Calculated properties

HSE06 hybrid DFT gives Ge on Si's site next to Pt on Si's site in diamond cubic Si (Fd-3m) (net spin 1 μB at charge +1 and 0 μB at charge 0) (remark: the spin is unsure; the pair isn't bound at some charges; the carrier changes its orbital on the way; from an extrapolated curve; such barriers missed their lab check, and real ones can be far lower) a classical barrier to hole trapping by the defect in charge state 0, from configuration-coordinate curves of 0.10 eV. r2SCAN ΔSCF on r2SCAN+rVV10 geometries gives a C atom (bonded to H and 2 C, and to Pt of the surface) of intact adsorbed hexafluoroacetylacetone (enol) on bare Pt(111) slab (coverage 0.94 per nm²) (remark: not checked against measurements) a core-level C 1s binding-energy shift (relative to C bonded to H and 2 C in gaseous Hhfac, after adding the adsorbate-free surface's work function) of -1.73 eV, an initial-state part of the C 1s shift (relative to C bonded to H and 2 C in gaseous Hhfac, after adding the adsorbate-free surface's work function) of 1.32 eV and a final-state (screening) part of the C 1s shift (relative to C bonded to H and 2 C in gaseous Hhfac, after adding the adsorbate-free surface's work function) of -3.05 eV. r2SCAN ΔSCF on r2SCAN+rVV10 geometries predicts that a Ga atom (in C2H6Ga; bonded to 2 C, and to Ge of the surface) of reacted GaMe3 (split into C2H6Ga (on Ge) and CH3 (on Ge)) on H-terminated Ge(100)-(2×1) (one H per dimer atom) (coverage 0.78 per nm²) (remark: its lab check passed, but had no case like this; its calibration, in a metal, may not carry over; other products may be lower) has an E_B(Ga 2p3/2) (adsorbate-free surface E_vac = 0, calibrated to one experimental line) of 1121.93 eV. RPBE on rescaled rev-vdW-DF2 geometries gives inward diffusion of N at the Al/Rh-terminated RhAl(110) surface (1.3 N atoms/nm², from its most stable site up to 2.15 Å deep to that 2.15 to 4.3 Å deep) (remark: not checked against measurements; not the effective barrier, as the route passes a lower minimum that would trap the atom) an E_TS − E_IS without zero-point energy of 1.05 eV.